First-principles data

Ba2MgBiSb (Cmc2_1), hole transport
functional: r²SCAN + SOC
remark: The undoped crystal's own electrons and holes change the coefficient by 10 μV/K or more up to 10¹⁸ per cm³ at 900 K, and the second set's often at heavier doping and lower temperature too. Those values hang on the gap, and on giving electrons and holes the same relaxation time. r2SCAN usually makes a gap too narrow. HSE06 gives these bands a gap of 0.82 eV
Seebeck coefficient α for a doping density of 1e+18/cm³ at 300 K: 416 μV K⁻¹
Seebeck coefficient α for a doping density of 1e+19/cm³ at 300 K: 233 μV K⁻¹
Seebeck coefficient α for a doping density of 1e+20/cm³ at 300 K: 97 μV K⁻¹
Seebeck coefficient α for a doping density of 1e+21/cm³ at 300 K: 21 μV K⁻¹

BaSrMg2Si2 (P4mm), T/K = 600
functional: DFT (r2SCAN)
median phonon mean free path for heat conduction: 23 nm
median phonon group velocity (heat-carrying modes): 2.6 km/s
median lifetime of heat-carrying phonons: 8.6 ps